Simulation summary

## low-density amorphous structure of InGaZnO<sub>4</sub> at 5.53 grams per cubic centimetre, O atom (bonded to 1 In and 2 Ga; 3.68 Å from the defect) at interstitial H (charge -1; as H on metal; nearest metals Ga at 1.5 Å, Ga at 2.5 Å, Zn at 2.8 Å, Ga at 3.3 Å and Ga at 3.4 Å)
DFT (r2SCAN) results
remark: not checked against measurements; a learned potential made the glass; usually not the lowest form at this charge; includes a lasting rearrangement of the glass; without the cell's charged background, about 0.2 eV higher per unit of positive charge; with the core hole its sign may differ
initial-state O 1s binding-energy shift (relative to its element's mean in the defect-free film): 0.38 eV
initial-state O 1s binding-energy shift (relative to the same atom without the defect): -0.09 eV